DFT results

formula; system; theory; remark; vibrational frequency in the harmonic approximation [1/cm]
α-cristobalite SiO2(101) slab bearing 4.9 single silanols (≡Si-OH) per square nanometer of surface; "band of the skeletal bend at O bonded to C and Hf (mixed with the skeletal bend at Hf bonded to two Cl and four O; one mode per cell) at the reacting site after the step O-HfCl3* + HCOOH → O-HfCl2(O2CH)* + HCl (earlier: HfCl4 binds at O-H and loses Cl as HCl), 1.6 nm² cell"; DFT (PBEsol); "such values missed their lab check in r2SCAN+rVV10; another conformer than in r2SCAN+rVV10; the product may have lower forms"; 813